First-principles data

Crystal & System & Method & Workfunction [eV] \\
\hline
MoReSe$_{4}$ & 2D sheet & r²SCAN & 4.41 \\